Calculated properties

r2SCAN run on CmVS3 (space group Pnma) finished: V–S nearest-neighbor distance = 2.29 Å, shortest Cm–S bond length = 2.89 Å
r2SCAN run on BaCu2In (space group P63/mmc) finished: Cu–In nearest-neighbor distance = 2.63 Å, Ba–Cu nearest-neighbor distance = 3.17 Å
r2SCAN run on Y2Pd4CuP3 (space group P-4m2) finished: Pd–P nearest-neighbor distance = 2.30 Å, Pd–Cu nearest-neighbor distance = 2.42 Å, Y–P nearest-neighbor distance = 3.09 Å
r2SCAN run on LaV2Ir2 (space group I4/mmm) finished: V–Ir nearest-neighbor distance = 2.47 Å, La–Ir nearest-neighbor distance = 3.31 Å
r2SCAN+U run on MgNi2SbO6 (space group R3) finished: Sb–O nearest-neighbor distance = 1.97 Å, Ni–O nearest-neighbor distance = 1.98 Å, Mg–O nearest-neighbor distance = 2.03 Å
r2SCAN+U+rVV10 run on NiPtF2 (space group R-3m) finished: Ni–F nearest-neighbor distance = 1.96 Å, nearest-neighbour Pt–Pt distance = 2.76 Å
r2SCAN run on WAl3 (space group C2/m) finished: W–Al nearest-neighbor distance = 2.57 Å, nearest-neighbour Al–Al distance = 2.65 Å
r2SCAN+U run on Sr4CrTa3O12 (space group Im-3m) finished: Ta–O nearest-neighbor distance = 1.99 Å, Cr–O nearest-neighbor distance = 2.00 Å, Sr–O nearest-neighbor distance = 2.82 Å
r2SCAN run on Mn2Si (space group P63/mmc) finished: Mn–Si nearest-neighbor distance = 2.38 Å, nearest-neighbour Mn–Mn distance = 2.57 Å
r2SCAN run on La3Ag4Zn2 (space group C2/m) finished: Ag–Zn nearest-neighbor distance = 2.67 Å, La–Zn nearest-neighbor distance = 3.26 Å, La–Ag nearest-neighbor distance = 3.27 Å
r2SCAN run on Ir2TiSi (space group Cmcm) finished: Ir–Si nearest-neighbor distance = 2.45 Å, Ir–Ti nearest-neighbor distance = 2.68 Å
r2SCAN+rVV10 run on CaLa4Te5 (space group I4/mmm) finished: Ca–Te nearest-neighbor distance = 3.14 Å, La–Te nearest-neighbor distance = 3.22 Å